crystal; case; method; remark; result
bare Cu(111) surface; ordered monolayer of the phosphonic acid C4H11O3P (R-PO(OH)2 → RPO3H* + ½ H2, R = butyl), 3.64 molecules per nm², 1 per cell; BEEF-vdW on rev-vdW-DF2 geometries; "this kind of calculation missed its lab check; such changes were mostly too negative"; change in work function on coating -0.88 eV
bare Co(0001); ordered monolayer of the carboxylic acid C13H26O2 (R-COOH → RCOO* + ½ H2, R = dodecyl), 4.76 molecules per nm², 1 per cell; r2SCAN+rVV10 on rev-vdW-DF2 geometries; "this kind of calculation missed its lab check; such changes were mostly too negative"; change in work function on coating -1.65 eV
bare (0001) surface of α-Al2O3; ordered monolayer of the amine C10H6F17N (R-NH2 → RNH2*, R = 1H,1H,2H,2H-perfluorodecyl), 2.56 molecules per nm², 1 per cell; r2SCAN+rVV10 on rev-vdW-DF2 geometries; "this kind of calculation missed its lab check; such changes were mostly too negative"; change in work function on coating (the step in the vacuum level, with no band bending) -2.03 eV
bare (111)-oriented Cu2O surface; ordered monolayer of the phosphonic acid C12H11O3P (R-PO(OH)2 → RPO3H* + H*, R = biphenyl-4-yl, H* on a surface anion), 3.23 molecules per nm², 1 per cell; rev-vdW-DF2; "this kind of calculation missed its lab check; such changes were mostly too negative; a non-stoichiometric surface may be more stable; includes a rearrangement of the surface"; change in work function on coating (the step in the vacuum level, with no band bending) -0.91 eV
bare W(110) surface; ordered monolayer of the amine C10H6F17N (R-NH2 → RNH2*, R = 1H,1H,2H,2H-perfluorodecyl), 3.54 molecules per nm², 1 per cell; r2SCAN+rVV10 on rev-vdW-DF2 geometries; "this kind of calculation missed its lab check; such changes were mostly too negative"; change in work function on coating -1.47 eV
Si(111) surface whose outermost atoms are each bonded to one terminal H; ordered monolayer of the alkene C8H8 (Si-H* + R-CH=CH2 → Si-CH2CH2R*, R = phenyl), 3.91 molecules per nm², 2 per cell; BEEF-vdW on rev-vdW-DF2 geometries; "this kind of calculation missed its lab check; such changes were mostly too negative"; change in work function on coating (the step in the vacuum level, with no band bending) -0.51 eV
bare (10-10)-oriented GaN surface; ordered monolayer of the thiol C12H26S (R-SH → RS* + H*, R = dodecyl, H* on a surface anion), 3.04 molecules per nm², 1 per cell; rev-vdW-DF2; "this kind of calculation missed its lab check; such changes were mostly too negative"; change in work function on coating (the step in the vacuum level, with no band bending) -0.14 eV
bare Pt(111) surface; ordered monolayer of the thiol C11H24S (R-SH → RS* + ½ H2, R = undecyl), 3.75 molecules per nm², 1 per cell; BEEF-vdW on rev-vdW-DF2 geometries; "this kind of calculation missed its lab check; such changes were mostly too negative"; change in work function on coating -1.91 eV
hydroxylated (0001) surface of α-quartz SiO2 (geminal silanols, 9.7 OH/nm²); ordered monolayer of the silanetriol C8H20O3Si (O-H* + R-Si(OH)3 → O-Si(OH)2R* + H2O, R = octyl), 4.87 molecules per nm², 1 per cell; optB88-vdW on rev-vdW-DF2 geometries; "this kind of calculation missed its lab check; such changes were mostly too negative; the silanes aren't cross-linked"; change in work function on coating (the step in the vacuum level, with no band bending) -0.97 eV
bare Mo(110) surface; ordered monolayer of the sulfonic acid C12H26O3S (R-SO3H → RSO3* + ½ H2, R = dodecyl), 4.09 molecules per nm², 2 per cell; BEEF-vdW on rev-vdW-DF2 geometries; "this kind of calculation missed its lab check; such changes were mostly too negative"; change in work function on coating -2.71 eV
pristine m-HfO2(001); ordered monolayer of the alcohol C4H10O (R-OH → RO* + H*, R = butyl, H* on a surface anion), 3.79 molecules per nm², 1 per cell; r2SCAN+rVV10 on rev-vdW-DF2 geometries; "this kind of calculation missed its lab check; such changes were mostly too negative"; change in work function on coating (the step in the vacuum level, with no band bending) -1.46 eV
clean anatase TiO2(101) surface; ordered monolayer of the alcohol C12H26O (R-OH → RO* + H*, R = dodecyl, H* on a surface anion), 5.17 molecules per nm², 2 per cell; r2SCAN+rVV10 on rev-vdW-DF2 geometries; "this kind of calculation missed its lab check; such changes were mostly too negative; protons moved, so the layer isn't quite the equation's product"; change in work function on coating (the step in the vacuum level, with no band bending) -1.79 eV
bare TiN(100); ordered monolayer of the carboxylic acid C9H18O2 (R-COOH → RCOO* + ½ H2, R = octyl), 3.74 molecules per nm², 1 per cell; optB88-vdW on rev-vdW-DF2 geometries; "this kind of calculation missed its lab check; such changes were mostly too negative; noisy by about 0.05 eV"; change in work function on coating 0.19 eV
pristine m-WO3(001); ordered monolayer of the carboxylic acid C7H6O2 (R-COOH → RCOO* + H*, R = phenyl, H* on a surface anion), 1.84 molecules per nm², 1 per cell; rev-vdW-DF2; "this kind of calculation missed its lab check; such changes were mostly too negative; protons moved, so the layer isn't quite the equation's product"; change in work function on coating (the step in the vacuum level, with no band bending) -1.77 eV
bare monoclinic ZrO2(-111); ordered monolayer of the sulfonic acid C18H38O3S (R-SO3H → RSO3* + H*, R = octadecyl, H* on a surface anion), 4.51 molecules per nm², 2 per cell; r2SCAN+rVV10 on rev-vdW-DF2 geometries; "this kind of calculation missed its lab check; such changes were mostly too negative"; change in work function on coating (the step in the vacuum level, with no band bending) -0.31 eV
bare Ru(0001) surface; ordered monolayer of the amine C12H27N (R-NH2 → RNH2*, R = dodecyl), 5.29 molecules per nm², 1 per cell; rev-vdW-DF2; "this kind of calculation missed its lab check; such changes were mostly too negative"; change in work function on coating -3.20 eV